PBE gives GeHf2O6 (C222) an electron effective mass m* of 0.64 m_0.
PBE predicts that CdInO4Sc (Imma) (uniaxial ε_[100] = +3%, ε⊥ = 0) has an electron effective mass m* of 0.25 m_0.
GLLB-SC gives O3SiZn (Imm2) (+2% biaxial strain parallel to (010)) an electron effective mass m* of 0.36 m_0.
PBEsol gives Ga4P3As (Cm) (-3% uniaxial strain along [010]) an electron effective mass m* of 0.18 m_0.
rSCAN predicts that CdIn2Mg2O8Si (Cm) (+1.6% biaxial strain parallel to (001)) has an electron effective mass m* of 0.29 m_0.
PBEsol gives BaSrHfTiO6 (Pmmm) an electron effective mass m* of 0.62 m_0.
r2SCAN gives Li2TaNbO6 (R-3) (at 5 GPa) an electron effective mass m* of 0.66 m_0.
PBEsol gives CO4Si (C2) an electron effective mass m* of 3.48 m_0.
PBE predicts that Al2GaN3 (Immm) has an electron effective mass m* of 0.37 m_0.
PBE gives Cd2SSe (R3m) (+1.5% biaxial strain parallel to (0001)) an electron effective mass m* of 0.08 m_0.
PBEsol predicts that GeO8SiZn4 (I-4) (strained +1.2% in shear between [001] and [100]) has an electron effective mass m* of 0.29 m_0.
PBEsol+D3 predicts that wurtzite AlN (+0.8% strain applied along the [0001] axis) has an electron effective mass m* of 0.36 m_0.
PBEsol predicts that AsK6NbSe8 (R3) has an electron effective mass m* of 0.55 m_0.
PBEsol gives CF3RbSe (P2_1/c) an electron effective mass m* of 0.48 m_0.
PBE+D3(BJ) predicts that CGe (R-3m) (at a pressure of 3 GPa) (remark: doubtful) has an electron effective mass m* of 0.25 m_0.
rVV10 gives Al2AsSb (P-4m2) (-2% strain applied along the [100] axis) an electron effective mass m* of 0.13 m_0.